Calculated properties

When RbFePdF6 in P4/nmm is calculated with r2SCAN+U, the net moment is 0.3 μB per atom.
When Ti3Fe3SiAs2 in P-62m (transition: Néel) is calculated with PBE linear response, the Curie-Weiss temperature by linear response is 152 K.
We ran DFT (PBE) on LiRh6Ga in Cmmm and found that its energy of formation is -0.2 eV per atom.
When PdCl2 in C2/m is calculated with HSE06 hybrid DFT, the theoretical least direct gap is 2.76 eV.